DFT results

Fr3O4Os (I4/mmm, tetragonal) was studied in r²SCAN, where its distance between the nearest osmium and oxygen atoms equals 1.84 Å and its distance between the nearest francium and oxygen atoms equals 3.09 Å.
Cl6FeK3Na (C2/c, monoclinic) was studied in r2SCAN+U+rVV10, where its distance between the nearest iron and chlorine atoms equals 2.48 Å, its distance between the nearest sodium and chlorine atoms equals 2.77 Å and its distance between the nearest potassium and chlorine atoms equals 3.12 Å.
Mo4NbV5 (P4/mmm, tetragonal) was studied in r²SCAN, where its distance between the nearest vanadium and molybdenum atoms equals 2.62 Å and its distance between the nearest niobium and vanadium atoms equals 2.74 Å.
Within r²SCAN, Ga2Zr3 (P4/mbm, tetragonal) is found to have a Ga–Ga nearest-neighbor distance of 2.53 Å and a distance between the nearest zirconium and gallium atoms of 2.79 Å.
C17H17ClIN3O (Cc, monoclinic) was studied in r2SCAN+rVV10, where its distance between the nearest hydrogen and iodine atoms equals 2.78 Å.
Rb3SSe2 (P-62m, hexagonal) was studied in r2SCAN+rVV10, where its S–S nearest-neighbor distance equals 2.13 Å, its Se–Se nearest-neighbor distance equals 2.41 Å and its distance between the nearest rubidium and sulfur atoms equals 3.33 Å.
Fe2InBr6Cl2 (P1) was studied in r2SCAN+U+rVV10, where its distance between the nearest iron and chlorine atoms equals 2.13 Å, its distance between the nearest iron and bromine atoms equals 2.40 Å and its distance between the nearest indium and bromine atoms equals 2.60 Å.
Within r²SCAN, GaPdPr (Pnma, orthorhombic) is found to have a distance between the nearest palladium and gallium atoms of 2.66 Å and a distance between the nearest praseodymium and palladium atoms of 2.97 Å.
Within r²SCAN, N4Sb3Th4 (Amm2, orthorhombic) is found to have a distance between the nearest thorium and nitrogen atoms of 2.33 Å and a Sb–Sb nearest-neighbor distance of 2.81 Å.
Within r2SCAN+rVV10, Ga2SnBi2 (P4/mbm) is found to have a Ga–Ga nearest-neighbor distance of 2.68 Å, a distance between the nearest gallium and bismuth atoms of 3.05 Å and a distance between the nearest tin and bismuth atoms of 3.23 Å.
Within r²SCAN, CuGe3Ni4Y2 (P-4m2, tetragonal) is found to have a distance between the nearest nickel and germanium atoms of 2.31 Å, a distance between the nearest nickel and copper atoms of 2.35 Å and a distance between the nearest yttrium and nickel atoms of 3.07 Å.
Co3La2RuSi4 (P-4m2, tetragonal) was studied in r²SCAN, where its distance between the nearest cobalt and silicon atoms equals 2.29 Å, its distance between the nearest ruthenium and silicon atoms equals 2.33 Å and its distance between the nearest lanthanum and cobalt atoms equals 3.18 Å.
Within r²SCAN, Ta5Ru6Zn (Cmmm) is found to have a distance between the nearest tantalum and ruthenium atoms of 2.64 Å and a distance between the nearest ruthenium and zinc atoms of 2.69 Å.
SrCuAsSe3 (P21/m) was studied in r²SCAN, where its distance between the nearest copper and selenium atoms equals 2.48 Å, its distance between the nearest arsenic and selenium atoms equals 2.59 Å and its distance between the nearest strontium and selenium atoms equals 3.09 Å.
Within r2SCAN+rVV10, Cl8FrIn3 (P-3m1, trigonal) is found to have a distance between the nearest indium and chlorine atoms of 2.36 Å and a distance between the nearest francium and chlorine atoms of 3.57 Å.
Within r2SCAN+rVV10, NiRbTe3U (P21/m, monoclinic) is found to have a distance between the nearest nickel and tellurium atoms of 2.52 Å, a distance between the nearest uranium and tellurium atoms of 3.03 Å and a distance between the nearest rubidium and tellurium atoms of 3.63 Å.
Within r²SCAN, LuO6OsSr2 (P21/c, monoclinic) is found to have a distance between the nearest osmium and oxygen atoms of 1.96 Å, a distance between the nearest lutetium and oxygen atoms of 2.17 Å and a distance between the nearest strontium and oxygen atoms of 2.55 Å.
Within r²SCAN, Ni8Pd (I4/mmm) is found to have a Ni–Ni nearest-neighbor distance of 2.42 Å and a distance between the nearest nickel and palladium atoms of 2.54 Å.
Within r²SCAN, Be5Hf (P6/mmm, hexagonal) is found to have a Be–Be nearest-neighbor distance of 2.16 Å and a distance between the nearest hafnium and beryllium atoms of 2.61 Å.
Within r2SCAN+U+rVV10, AgI4MnTl (I-4, tetragonal) is found to have a distance between the nearest manganese and iodine atoms of 2.77 Å, a distance between the nearest silver and iodine atoms of 2.82 Å and a distance between the nearest thallium and iodine atoms of 3.47 Å.
CrMo2 (P-3m1, trigonal) was studied in r²SCAN, where its Mo–Mo nearest-neighbor distance equals 2.66 Å and its Cr–Cr nearest-neighbor distance equals 2.67 Å.
Within r²SCAN, CaIr9La2 (R-3m, rhombohedral) is found to have an Ir–Ir nearest-neighbor distance of 2.58 Å, a distance between the nearest calcium and iridium atoms of 3.09 Å and a distance between the nearest lanthanum and iridium atoms of 3.10 Å.
Within r²SCAN, Nb2NiOsSn2 (I-42d, tetragonal) is found to have a distance between the nearest nickel and tin atoms of 2.59 Å and a distance between the nearest niobium and osmium atoms of 2.63 Å.
Within r²SCAN, F8Li2RbSn (P-1, triclinic) is found to have a distance between the nearest lithium and fluorine atoms of 1.94 Å, a F–F nearest-neighbor distance of 1.95 Å, a distance between the nearest tin and fluorine atoms of 1.96 Å and a distance between the nearest rubidium and fluorine atoms of 2.80 Å.